Calculated properties

formula  symmetry  system  method  remark  surface energy [J/m²]  experimental value
Pd  Fm-3m  (111) surface, 4.5 Å film  LDA  doubtful: it includes the strain energy of another functional's geometry  1.94  Pd (fcc, Fm-3m): mean surface energy = 2.1 J/m²
(010) ZrSiC2 surface  Pmc2_1  d_slab = 18.7 Å  PBEsol  doubtful: it includes the strain energy of another functional's geometry  2.10  -
6R-CaSi2  R-3m  (11-20) surface, 5.8 Å film  RPBE  doubtful: it includes the strain energy of another functional's geometry  0.73  -
(010) NiCu5 surface  C2/m  d_slab = 11.3 Å  PBEsol  -  1.93  -
(11-20) GaBSb2 surface  R3m  d_slab = 8.0 Å  WC  doubtful: it includes the strain energy of another functional's geometry  0.53  -
(110) BPC2 surface  P222_1  d_slab = 14.3 Å  PET-OMat-S (machine-learned potential)  -  1.67  -
(11-20) AuAg3 surface  R-3m  d_slab = 4.3 Å  MACE-MPA-0 (machine-learned potential)  -  0.86  -
(100) polar orthorhombic ZrO2 surface  -  d_slab = 8.0 Å  rigid-ion Morse (force field)  -  2.11  ZrO2 (monoclinic, P21/c): mean surface energy = 2.9 J/m² (surface enthalpy, hydrated surface, averaged over facets, calorimetry on nanoparticles)